DFT results

GaN (gallium(III) nitride), As–Zn defect pair (As_N–Zn_Ga), most stable geometry for each charge state / DFT-r2SCAN (remark: not checked against measurements) / V_rel (q = -1, EF = VBM): 18.0 Å3 / V_rel (q = -1, EF = CBM): 12.3 Å3 / strain derivative of the defect formation energy, dE_f/dε, for biaxial tension in the (001) plane, q = -1, EF at the VBM: -296 meV/% / rate of change of the formation energy with uniaxial-stress tensile strain along [100], q = -1, Fermi energy at the valence band edge, lowest value over orientations: -104 meV/% / max ∂E_form/∂ε for [100] uniaxial stress, tension positive, maximum taken over orientations, charge state q = -1, εF = VBM: -98 meV/%
4H-SiC [P63mc], Mg on Si's site next to P on Si's site, in its lowest form at each charge / DD-r2SCAN (remark: not checked against measurements) / V_rel (q = -1, EF = VBM): 4.9 Å3 / V_rel (q = -1, EF = CBM): 4.4 Å3 / strain derivative of the defect formation energy, dE_f/dε, for biaxial tension in the (001) plane, q = -1, EF at the VBM: -122 meV/% / rate of change of the formation energy with uniaxial-stress tensile strain along [100], q = -1, Fermi energy at the valence band edge, lowest value over orientations: -63 meV/% / max ∂E_form/∂ε for [100] uniaxial stress, tension positive, maximum taken over orientations, charge state q = -1, εF = VBM: -42 meV/%
HfSiO4 (hafnium orthosilicate) [I41/amd, #141], S–vacancy defect pair (S_O–V_O), lowest-energy structure on the migration pathway / DFT-r2SCAN (remark: not checked against measurements) / V_rel (q = +2, EF = VBM): 9.3 Å3 / V_rel (q = +2, EF = CBM): 17.3 Å3
monoclinic hafnium dioxide [P21/c, #14], Lu–Sn defect pair (Lu_Hf–Sn_Hf), most stable geometry for each charge state / HSEsol (remark: not checked against measurements) / V_rel (q = +1, EF = VBM): 7.3 Å3 / V_rel (q = +1, EF = CBM): 9.2 Å3
monoclinic gallia, Ca–Ge defect pair (Ca_Ga–Ge_Ga), most stable geometry for each charge state / DFT-HSE06 (remark: not checked against measurements) / V_rel (q = +1, EF = VBM): 12.3 Å3 / V_rel (q = +1, EF = CBM): 19.7 Å3
GaP (gallium(III) phosphide), Si–vacancy defect pair (Si_Ga–V_Ga), most stable geometry for each charge state / DD-r2SCAN (remark: not checked against measurements) / V_rel (q = -1, EF = VBM): -14.3 Å3 / V_rel (q = -1, EF = CBM): -11.5 Å3 / minimum dE_f/dε over defect orientations for biaxial tensile strain in the (001) plane, q = -1, EF at the VBM: 80 meV/% / largest (most positive) strain derivative of the formation energy among defect orientations, (001) biaxial tension, charge state -1, Fermi level at the valence band maximum: 107 meV/% / rate of change of the formation energy with uniaxial-stress tensile strain along [110], q = -1, Fermi energy at the valence band edge, lowest value over orientations: 13 meV/% / max ∂E_form/∂ε for [110] uniaxial stress, tension positive, maximum taken over orientations, charge state q = -1, εF = VBM: 75 meV/%
monoclinic ZrO2 [P21/c], C on O's site next to Ti on Zr's site, in its lowest form at each charge / DFT-r2SCAN (remark: not checked against measurements) / V_rel (q = +4, EF = VBM): 5.6 Å3 / V_rel (q = +4, EF = CBM): 6.1 Å3 / strain derivative of the defect formation energy, dE_f/dε, for biaxial tension in the (001) plane, q = +4, EF at the VBM: -83 meV/% / formation energy strain slope, uniaxial tension ∥ [100], q = +4, EF − E_VBM = 0: 85 meV/%
AlN (aluminium nitride), Ge–Li defect pair (Ge_Al–Li_Al), most stable geometry for each charge state / DFT-HSE06 (remark: not checked against measurements) / V_rel (q = -1, EF = VBM): 3.4 Å3 / V_rel (q = -1, EF = CBM): -3.6 Å3 / strain derivative of the defect formation energy, dE_f/dε, for biaxial tension in the (001) plane, q = -1, EF at the VBM: -182 meV/% / rate of change of the formation energy with uniaxial-stress tensile strain along [100], q = -1, Fermi energy at the valence band edge, lowest value over orientations: -65 meV/% / max ∂E_form/∂ε for [100] uniaxial stress, tension positive, maximum taken over orientations, charge state q = -1, εF = VBM: -64 meV/%
Si (elemental silicon), C–Pt defect pair (C_Si–Pt_Si), most stable geometry for each charge state / DFT-HSE06 / relaxation volume in charge state 0: -28.3 Å3 / rate of change of formation energy with (001) in-plane biaxial tensile strain at charge 0: 218 meV/% / lowest slope of formation energy vs. tensile strain among defect orientations, uniaxial stress along [110], charge 0: 35 meV/% / strain sensitivity of the defect formation energy under [110] uniaxial tensile stress, signed maximum over orientations (q = 0): 169 meV/%
rutile germanium oxide [P42/mnm, #136], Pd on the Ge site (Pd_Ge), most stable geometry for each charge state / DD-r2SCAN (remark: not checked against measurements) / V_rel (q = -1, EF = VBM): 7.9 Å3 / V_rel (q = -1, EF = CBM): -0.4 Å3
low quartz (silicon dioxide), C–Na defect pair (C_O–Na_i), most stable geometry for each charge state / DD-r2SCAN (remark: not checked against measurements) / relaxation volume in charge state 0: 24.3 Å3
cubic Y2O3 [Ia-3], Ge on Y's site next to Zr on Y's site, in its lowest form at each charge / DFT-r2SCAN (remark: not checked against measurements) / V_rel (q = -1, EF = VBM): 1.1 Å3 / V_rel (q = -1, EF = CBM): -3.2 Å3